Co (P63/mmc), randomly placed interstitial B atoms, 12.0 per 100 lattice sites, begun with parallel moments, atoms at rest, averaged over directions
functional: r2SCAN + Kubo-Greenwood on PBEsol geometries
remark: not checked against measurements; functionals differ widely on it; from only two cells; many defects may have changed form on relaxing; a cell changed shape, which a film might not allow; this functional tends to overestimate metals' moments
spin-resolved residual resistivity for spin aligned with the starting magnetization: 81 uOhm cm
ρ_0↓ (↓ = spin antiparallel to the starting moments): 240 uOhm cm